DFT results

crystal & symmetry & case & measured & theory & remark & workfunction [eV] \\
\hline
RhTi$_3$ & Cmcm, no. 63 & (001) face, thickness t = 4.4 Å & - & r2SCAN+SOC & - & 4.03 \\
ZrNb2Te6 & C2/m & sheet, 2 layers & - & HSE06+D3(BJ) & - & 4.93 \\
V$_5$Ti & Cmmm, no. 65 & (100) face, thickness t = 4.3 Å & - & LDA & - & 4.52 \\
Cr$_2$Ti$_2$C$_3$ & C2/m, no. 12 & (001) face, thickness t = 9.6 Å & - & GGA-PBEsol & - & 4.21 \\
CaSr$_4$Ba$_7$ & P$\bar{3}$m1, no. 164 & (10$\bar{1}$0) face, thickness t = 17.5 Å & - & HSE & - & 2.32 \\
MoWTa$_6$ & I4/mmm, no. 139 & (100) face, thickness t = 11.4 Å & - & GGA-PBEsol & - & 4.79 \\
Cu$_2$LaP$_2$ & I4/mmm, no. 139 & (101) face, thickness t = 11.0 Å & - & r²SCAN & - & 4.85 \\
rhenium trioxide (ReO$_3$) & P6/mmm, no. 191 & (10$\bar{1}$0) face, thickness t = 6.2 Å & ReO3 (Pm-3m): work function = 6.75 eV (polycrystalline thin film) & r²SCAN & - & 6.53 \\
Cu$_2$SiSe$_4$ & I$\bar{4}$2m, no. 121 & (101) face, thickness t = 14.2 Å & - & r²SCAN & - & 5.69 \\
MoTi & Pmmn, no. 59 & (010) face, thickness t = 14.1 Å & - & HSEsol & - & 3.42 \\
CuYSb$_2$ & P4/nmm, no. 129 & (100) face, thickness t = 10.6 Å & - & GGA-PBEsol & - & 4.21 \\
Al$_4$La$_3$Ge$_2$ & C2/m, no. 12 & (010) face, thickness t = 4.3 Å & - & HISS+SOC & - & 3.08 \\
AgNiLaSi$_2$ & P4/nmm, no. 129 & (100) face, thickness t = 6.3 Å & - & LDA & - & 4.13 \\
PdRh$_2$La$_2$ & Immm, no. 71 & (100) face, thickness t = 6.9 Å & - & GGA-PBEsol & - & 3.30 \\
Y$_3$GeTe$_2$ & Immm, no. 71 & (100) face, thickness t = 6.3 Å & - & HISS & - & 3.37 \\
SnTiZrS$_6$ & - & S-site Sb (site 1 of 2) in a sheet, 1/24 substitution & - & LDA & doubtful & 5.91 \\